Simulation summary

Task: estimate the r²SCAN+rVV10 result for Ca₇Hg₅O₆Br₁₂ [Pm].
Answer: net magnetic moment 0.0 μB per atom

Q: What does r2SCAN give for Li3B7O12 [P-1]?
A: The net magnetic moment is 0.0 μB per atom.